Calculated properties

orthorhombic H2HfSe (space group Pmn21, #31), +1% uniaxial strain along [100]; DFT (r2SCAN); strain energy: 0.801 meV atom⁻¹; uniaxial stress (+ tensile, − compressive): 2.128 GPa
trigonal CdF6SrZn (space group P312, #149), +2% biaxial strain in the (0001) plane; mBEEF; strain energy: 2.650 meV atom⁻¹; mean in-plane stress σ∥ (positive = tensile): 1.255 GPa
chalcopyrite ZnSnP2 (space group I-42d), +1.5% uniaxial strain along [110]; PET-OMat-S (machine-learned potential); strain energy: 1.584 meV atom⁻¹; uniaxial stress (+ tensile, − compressive): 1.457 GPa
Ca3GeO (space group Imma), +2.25% biaxial strain in the (001) plane; r2SCAN+D3(BJ); strain energy: 9.384 meV atom⁻¹; mean in-plane stress σ∥ (positive = tensile): 3.137 GPa
fergusonite LaNbO4 (space group C2/c, #15), +0.8% uniaxial strain along [001]; DFT (PBEsol); strain energy: 0.371 meV atom⁻¹; uniaxial stress (+ tensile, − compressive): 1.088 GPa
Na2HgSe2 (space group I4/mmm), -0.8% biaxial strain in the (001) plane; DFT (r2SCAN); strain energy: 0.624 meV atom⁻¹; mean in-plane stress σ∥ (positive = tensile): -0.434 GPa
zincblende MgTe, -0.8% biaxial strain in the (001) plane; DFT (PBEsol); strain energy: 0.462 meV atom⁻¹; mean in-plane stress σ∥ (positive = tensile): -0.275 GPa
monoclinic Bi4CdSr4Zn (space group Cm, #8), +3.6% biaxial strain in the (001) plane, other dimensions held; MACE-MPA-0 (machine-learned potential); strain energy: 18.68 meV atom⁻¹; mean in-plane stress σ∥ (positive = tensile): 2.194 GPa
tetragonal Cs2I4Se (space group I4/mmm, #139), -2.4% biaxial strain in the (001) plane; optB88-vdW; strain energy: 3.745 meV atom⁻¹; mean in-plane stress σ∥ (positive = tensile): -0.514 GPa
rhombohedral Br6Cu2Te (space group R-3, #148), +2.4% uniaxial strain along [1-100], other dimensions held; rev-vdW-DF2; strain energy: 2.003 meV atom⁻¹; uniaxial stress (+ tensile, − compressive): 0.866 GPa
rhombohedral LiNSeTh (space group R-3m, #166), +4.5% shear strain between [11-20] and [1-100]; DFT (r2SCAN); strain energy: 5.311 meV atom⁻¹; σ_shear: 1.973 GPa
monoclinic AlAsGaIn2P3 (space group Cm, #8), -0.5% biaxial strain in the (010) plane; DFT (PBEsol); strain energy: 0.526 meV atom⁻¹; mean in-plane stress σ∥ (positive = tensile): -0.725 GPa
C54 Si2Ti (space group Fddd, #70), -0.8% biaxial strain in the (100) plane; PET-OMat-S (machine-learned potential); strain energy: 2.083 meV atom⁻¹; mean in-plane stress σ∥ (positive = tensile): -2.965 GPa
GaN, +1.2% uniaxial strain along [11-20]; DFT (r2SCAN); strain energy: 1.431 meV atom⁻¹; uniaxial stress (+ tensile, − compressive): 3.461 GPa
rhombohedral Al4CoRu2 (space group R-3m, #166), +2% uniaxial strain along [11-20], other dimensions held; PET-OMat-S (machine-learned potential); strain energy: 4.500 meV atom⁻¹; uniaxial stress (+ tensile, − compressive): 4.884 GPa
GeSi10C (space group P3m1), +0.75% biaxial strain in the (11-20) plane; MACE-MPA-0 (machine-learned potential); strain energy: 1.095 meV atom⁻¹; mean in-plane stress σ∥ (positive = tensile): 1.219 GPa
tetragonal AlBCu2Se4 (space group I-4, #82), -1.5% uniaxial strain along [001]; vdW-DF3-opt1; strain energy: 0.967 meV atom⁻¹; uniaxial stress (+ tensile, − compressive): -0.959 GPa
monoclinic BaBi2O4 (space group C2/m, #12), -1.2% biaxial strain in the (100) plane; DFT (LDA); strain energy: 1.116 meV atom⁻¹; mean in-plane stress σ∥ (positive = tensile): -0.825 GPa
monoclinic Ge7Si (space group Cm, #8), +4.5% shear strain between [100] and [010]; MACE-MPA-0 (machine-learned potential); strain energy: 5.009 meV atom⁻¹; σ_shear: 1.538 GPa
monoclinic NbO4Y (space group P2/c, #13), +1.2% uniaxial strain along [100]; DFT (PBEsol); strain energy: 1.269 meV atom⁻¹; uniaxial stress (+ tensile, − compressive): 2.836 GPa
ZnSiPSb (space group Cc), -1.5% biaxial strain in the (001) plane; PBEsol+D3(BJ); strain energy: 3.443 meV atom⁻¹; mean in-plane stress σ∥ (positive = tensile): -1.732 GPa
orthorhombic HfO3Sr (space group Cmcm, #63), +2% biaxial strain in the (001) plane; DFT (r2SCAN); strain energy: 10.58 meV atom⁻¹; mean in-plane stress σ∥ (positive = tensile): 6.170 GPa
scheelite GeHfO4, +2.4% biaxial strain in the (001) plane, other dimensions held; AM05; strain energy: 20.94 meV atom⁻¹; mean in-plane stress σ∥ (positive = tensile): 12.85 GPa
tetragonal RhVZn (space group P4/nmm, #129), -1% biaxial strain in the (001) plane; r2SCAN+D3(BJ)-ATM; strain energy: 2.279 meV atom⁻¹; mean in-plane stress σ∥ (positive = tensile): -2.691 GPa